DFT results

Q: What does DFT-r2SCAN give for Fe-P-B-Ta metallic glass (24 at.% P, 10 at.% B and 6 at.% Ta, balance Fe) (remark: a learned potential made the glass)?
A: The density is 7.61 g/cm^3.

Q: What does r²SCAN+rVV10 give for a-Ge-S-Si (36 at.% S and 16 at.% Si, balance Ge) (remark: a learned potential made the glass)?
A: The density is 3.59 g/cm^3.

Q: What does r²SCAN+rVV10 give for amorphous Si74Ti21Ge5 oxide (remark: a learned potential made the glass)?
A: The density is 2.518 g/cm^3, the elastic modulus (E) is 64.021 GPa, the cation coordination number (mean) is 4.135, the average nearest-neighbor bond length is 1.675 Å and the formation energy per atom is -2.953 eV atom⁻¹.

Q: What does r²SCAN+rVV10 give for amorphous Ti43Nb36Ta21 oxide (remark: a learned potential made the glass)?
A: The density is 5.07 g/cm^3.

Q: What does a learned potential give for amorphous silicon lanthanum aluminum oxide (Si₀.₅₆La₀.₂₇Al₀.₁₇O₁.₇₈)?
A: The density is 3.548 g/cm^3, the atomic number density is 68.843 atoms/nm³ and the mean coordination number (CN) of cations is 4.844.

Q: What does r²SCAN+rVV10 give for a-Te-Ge-Se (27 at.% Ge and 27 at.% Se, balance Te) (remark: a learned potential made the glass)?
A: The density is 4.941 g/cm^3, the elastic modulus (E) is 16.467 GPa, the mean coordination number ⟨r⟩ is 2.597, the average nearest-neighbor bond length is 2.560 Å and the formation energy per atom is -0.040 eV atom⁻¹.

Q: What does r²SCAN+rVV10 give for a-Se-Ge-S (26 at.% Ge and 22 at.% S, balance Se) (remark: a learned potential made the glass)?
A: The density is 3.67 g/cm^3.

Task: estimate the DFT-r2SCAN result for Fe-B metallic glass (14 at.% B, balance Fe) (remark: a learned potential made the glass).
Answer: density 7.45 g/cm^3